Formula, Symmetry, Method, Remark, Energy of the lowest non-ferromagnetic order relative to the ferromagnetic state [meV per magnetic atom]
SrCaFe2O5, C2, r²SCAN+U, -, -239
UFeNiSi2, P4/nmm, DFT-r2SCAN, -, -64
LiCuMnS2, Fdd2, DFT-r2SCAN, -, -124
tetragonal CoS, P4/nmm, DFT-r2SCAN, the magnetic order is undecided, -0.4
MnNH, P4/nmm, r²SCAN+rVV10, -, -666